amorphous indium-zinc oxide (1:2 In:Zn), O atom (bonded to 2 In and 2 Zn; 2.94 Å from the defect) at an O vacancy (charge 0; the missing O was bonded to 2 In and 2 Zn; nearest metals Zn at 1.5 Å, Zn at 1.6 Å, In at 2.3 Å, In at 2.6 Å and Zn at 2.9 Å) / HSE06 on r2SCAN geometries (remark: such values missed their lab check; a learned potential made the glass; the sign means little, as η is near 1) / nuclear quadrupole coupling constant C_Q of ¹⁷O: -3.24 MHz